Calculated properties

[optB88-vdW] TiAlC2 (R-3m, #166), neutral Al-on-Ti antisite (Al_{Ti}), pure-element reservoirs, 28-atom supercell (remark: doubtful: it includes the strain energy of another functional's geometry): ΔEf = 2.67 eV
[MACE-MPA-0 (machine-learned potential)] 2H-SiC, neutral Si-on-C antisite (Si_{C}), 48-atom simulation cell, Si-rich chemical potentials: ΔEf = 3.58 eV
[DFT (LDA)] BiInH6 (P4/mmm, #123), neutral Li interstitial defect (Li_{i}), pure-element reservoirs, 32-atom supercell (remark: doubtful: it includes the strain energy of another functional's geometry): ΔEf = -0.91 eV
[MACE-MPA-0 (machine-learned potential)] ordered Hf0.25Zr0.75O2 (Pmm2, #25), neutral O vacancy (V_{O}) (site 1 of 6), pure-element reservoirs, 24-atom supercell: ΔEf = 5.79 eV
[MS2] ThB6 (Pm-3m, #221), neutral B vacancy (V_{B}), 28-atom simulation cell, B-rich chemical potentials (remark: doubtful: it includes the strain energy of another functional's geometry): ΔEf = 1.99 eV
[rev-vdW-DF2] TiMoS2Se2 (P3m1), neutral S-on-Se antisite (next to 3 Ti), 24-atom cell, from the pure elements (remark: doubtful: it includes the strain energy of another functional's geometry): ΔEf = -0.49 eV
[MACE-MPA-0 (machine-learned potential)] In3AlAs3Sb (R3m, #160), neutral Sb-on-As antisite (Sb_{As}) (site 3 of 3), pure-element reservoirs, 32-atom supercell: ΔEf = 0.24 eV
[rev-vdW-DF2] ordered W0.5Mo0.5Te2 (P-6m2, #187), neutral Te vacancy (V_{Te}) (next to 3 Mo), pure-element reservoirs, 24-atom supercell: ΔEf = 2.89 eV